First-principles data

LiB in R3̄m, no. 166 by r²SCAN+rVV10 → net spin moment 0.00 Bohr magnetons per atom
MgFe2O4 in Fd-3m, (100) surface by learned potential, on a structure that it relaxed and DFT didn't → E_ads(Cl) from an ML potential on its own relaxed geometry without DFT relaxation -0.02 eV
CsSbTeO₆ in P312, no. 149, neutral O vacancy (V_{O}), under oxygen-rich conditions by DFT-HSE06 → E_f 2.72 eV
Ag2InGaO4 in P-3m1 by DFT-r2SCAN → E_form of the lowest-energy stoichiometric antisite pair -0.81 eV
Zr₃O(112̄0) in P6₃22, no. 182 by DFT-r2SCAN → work function Φ 3.56 eV
SrMgPt in Pnma, no. 62 by DFT-r2SCAN → E_form -0.79 eV/atom
Lu₄Hf₃O₁₂ in P1̄, no. 2 by DFT-HSE06 → calculated band gap 6.14 eV
KNaLaTaO5 in P4/nmm by DFT-r2SCAN → net spin moment 0.00 Bohr magnetons per atom
CsMn₂P₂ in I4/mmm, no. 139 by DFT-r2SCAN → calculated band gap 0.00 eV
Ga₄Sb₃As in P4̄3m, no. 215 by r²SCAN+rVV10 → crystallographic density Dx 5.55 g/cm³, formation energy ΔEcp relative to the most competing phases 24 meV atom⁻¹, cohesive energy per atom 3.19 eV/atom
Cu₂ZnSiSeS₃ in P1, no. 1 by DFT-r2SCAN → K0 83 GPa
Lu17Al6WO36 in P1 by DFT-r2SCAN → volume 12.3 Å³/atom